crystal & system & method & remark & E$_{seg}$(Si) relative to a mid-film site (negative means segregation is preferred) [eV per Si] \\
\hline
free-standing (001) slab of monoclinic (P21/c) HfO$_2$ with 6 cation layers & 2×1 cell, bare, doped with 1 Si for Hf per 53 Å² cell, dopants in the outermost cation layer & PBEsol on r2SCAN+rVV10 geometries & the same calculation in r2SCAN+rVV10 missed its lab check; includes a lasting rearrangement of the host & -1.922 \\